Calculated properties

Calculations on interstitial P in AuAl2 (Fm-3m) (most stable site, P takes a site of Au and pushes that atom out, P next to 8 Al, host Au displaced off the lattice sites) with r2SCAN yield a minimum P-Al distance of 2.56 Å and a distance from P to the nearest ideal Au lattice site (vacant) of 0.22 Å.

With r2SCAN, we obtain for interstitial P in rhodium aluminide (Pm3̄m, cubic) (most stable position, P coordination: 2 Al + 4 Rh) a minimum P-Al distance of 2.12 Å, a minimum P-Rh distance of 2.17 Å and a distance from P to the nearest ideal Al lattice site of 1.58 Å.